Calculated properties

## HfZrB (P21/m, #11), P21/m ordering, 64% unlike pairs
vdW-DF3-opt1 results
remark: doubtful: it includes the strain energy of another functional's geometry
formation enthalpy: -0.50 eV per atom

## RbKS5 (Cm)
MACE-MPA-0 (machine-learned potential) results
Voigt–Reuss–Hill shear modulus: 3.55 GPa
polycrystalline Young's modulus (Hill): 9.39 GPa
Poisson's ratio (Voigt–Reuss–Hill average): 0.322
longitudinal sound velocity vl (polycrystalline): 2.587 km s⁻¹
vt (polycrystal): 1.325 km s⁻¹
elastic-constant Debye temperature TD: 137.2 K

## double perovskite Ba2MgMoO6
AM05 results
remark: doubtful: it includes the strain energy of another functional's geometry
formation enthalpy: -2.61 eV per atom

## ZrTi3Co2Ni2Ge4 (Pm, #6), P = 3 GPa
HSE06 results
calculated Eg: 0.00 eV